Formula  Symmetry  System  Theory  Volume in the local-density approximation [Å3/atom]  LDA formation energy [eV/atom]
Sn₂AsS  R3̄m  compare: mixture  LDA  22.72  -0.232